transition-state theory on r2SCAN+rVV10 run on methyl-terminated OSG (SiCOH) with Me/Si ≈ 0.67 (Si27C18O45H54 cell), reaction Si-O + HCl → Si-Cl + H-O of one molecule with one Si-O bond, one site picked for a low-lying TS, d(Si–O) = 1.63 Å, ∠Si–O–Si = 140°, attacked Si bound to 3 O + 1 C, leaving O to 2 Si (remark: not checked against measurements; the glass is a bond-switching model; rough, as the saddle's unstable mode wasn't resolved; no tunnelling or back reaction) finished: log10 of the prefactor in s⁻¹ (including the zero-point term, 900 °C) = 11.1